{"formula": "RbZnSbI6", "sg": "P312", "xc": "PBEsol", "remark": "doubtful", "hole effective mass (harmonic mean over directions) [m₀]": 2.714}
{"formula": "MgTlBi", "sg": "F-43m", "xc": "WC", "remark": "doubtful", "hole effective mass (harmonic mean over directions) [m₀]": 0.123}
{"formula": "Y5GaN6", "sg": "P2/m", "xc": "BLYP", "hole effective mass (harmonic mean over directions) [m₀]": 0.397}
{"formula": "Ca3PbTe2Br4", "sg": "Pm", "xc": "r²SCAN+rVV10", "hole effective mass (harmonic mean over directions) [m₀]": 0.779, "highest zone-center phonon frequency of the computed cell [1/cm]": 219.1, "mixing enthalpy with respect to R-3m Pb2TeBr2 and R-3m Ca2TeBr2 [meV/atom]": 0.147}
{"formula": "ScNaTe2", "sg": "P-421m", "xc": "r2SCAN", "hole effective mass (harmonic mean over directions) [m₀]": 0.371}
{"formula": "InSbS3", "sg": "Cmc21", "xc": "r²SCAN+D3(BJ)-ATM", "hole effective mass (harmonic mean over directions) [m₀]": 0.570}
{"formula": "Cs2TlCl5", "sg": "I4mm", "xc": "AM05", "hole effective mass (harmonic mean over directions) [m₀]": 2.508}
{"formula": "CdMgSeTe", "sg": "I212121", "xc": "PBEsol+D3(BJ)", "hole effective mass (harmonic mean over directions) [m₀]": 0.315}
{"formula": "NaBGeO4", "sg": "I-4", "xc": "r2SCAN", "hole effective mass (harmonic mean over directions) [m₀]": 2.520}
{"formula": "ordered Ba0.25Ca0.75Se", "sg": "Cmmm", "xc": "r2SCAN", "hole effective mass (harmonic mean over directions) [m₀]": 0.491}
{"formula": "Pb2SnZnTe4", "sg": "Pm", "xc": "PBEsol", "hole effective mass (harmonic mean over directions) [m₀]": 0.319}
{"formula": "AuPbCl3", "sg": "Pm", "xc": "r2SCAN", "remark": "doubtful", "hole effective mass (harmonic mean over directions) [m₀]": 2.655}